DFT results

DFT-HSE06 run on AlLiPdZr (F-43m), Be substituting for Li (Be_Li), site fraction 1/8 (remark: doubtful: it includes the strain energy of another functional's geometry) finished: energy of substitution = 0.9 eV
DFT-PBEsol run on antiperovskite CNi3Zn, Li substituting for Zn (Li_Zn), site fraction 1/8 finished: density of states N(E) averaged over approximately EF ± 0.4 eV = 0.615 states/eV per atom
DFT-r2SCAN run on Ge5Se12Sn (C2) (remark: doubtful) finished: hole effective mass mh* harmonically averaged over directions = 2.216 mₑ
r2SCAN+D3(BJ)-ATM run on CaCdHP (11-20) surface (P6_3mc), 10.5 Å thick film finished: ionization potential = 4.4 eV
HISS run on As2CuY (100) surface (I4/mmm), 9.6 Å thick film finished: density of states N(E) averaged over approximately EF ± 0.2 eV = 0.192 states/eV per atom
DFT-r2SCAN run on AgCu2PS4 (Pmn2_1), Pd substituting for Cu (Pd_Cu), 25% Pd-doped finished: lattice parameter along the a axis = 7.673 angstrom, b = 6.334 angstrom, unit-cell parameter c = 6.169 angstrom, mean dopant-site bond length (CN = 4) = 2.471 angstrom, change in cell volume per atom = 1.308 %
MACE-MPA-0 (machine-learned potential) run on ClO3SeSm (Pnma), Y substituting for Sm (Y_Sm), site fraction 1/4 finished: energy of substitution = -0.1 eV
DFT-r2SCAN run on Al2B6N5P3 (P3m1), S substituting for P (S_P) (site 1 of 3), 8.33% S-doped finished: lattice parameter along the a axis = 2.949 angstrom, unit-cell parameter c = 19.73 angstrom, mean dopant-site bond length (CN = 4) = 1.932 angstrom, change in cell volume per atom = -0.223 %